First-principles data

formula	symmetry	method	mean on site force constant (K) [N/m]	mean on site force constant (Sc) [N/m]	mean on site force constant (Sn) [N/m]	mean on site force constant (S) [N/m]
rhombohedral K₃Sc₃SnS₈	R3̄m	r2SCAN meta-GGA	38	127	159	107